Calculated properties

CuF3Fr [I4/mcm]
functional: HSE06
sizes of the largest moments within atomic spheres (Cu): 0.79 μB

F8Li2NpSr [C2]
functional: r2SCAN
bulk modulus: 69 GPa

Br2ErS2Sm [Pmm2]
functional: r²SCAN+rVV10
volume: 29.4 Å³/atom

Ir7La3Zn2 [R-3m]
functional: r2SCAN
elastic constant (C11): 291 GPa
elastic constant (C12): 142 GPa
elastic constant (C13): 118 GPa
elastic constant (C33): 305 GPa
elastic constant (C44): 53.5 GPa
elastic constant (C14): 11.1 GPa

Rh3In2Se2 [R-3m]
functional: r2SCAN
states at the Fermi level: 0.48 per eV per atom

BaO2Pb [P21/c]
functional: r²SCAN shifted to the HSE06 gap
refractive index at long wavelengths: 2.24
electronic permittivity: 5.04
refractive index at 589 nm: 2.37
birefringence at long wavelengths: 0.042
birefringence at 589 nm: 0.037
Abbe number: 12

Cd3MgRbSb3 [Pmm2]
functional: r²SCAN+rVV10 shifted to the HSE06 gap
calculated onset above band gap: 0.88 eV
onset of direct absorption at 10 per μm: 1.86 eV
direct absorption at 589 nm: 20 per μm
efficiency of an ideal solar cell 0.5 μm thick by direct absorption: 8.6 %

NaO4Rb [P-1]
functional: r2SCAN
calculated least direct gap: 0.53 eV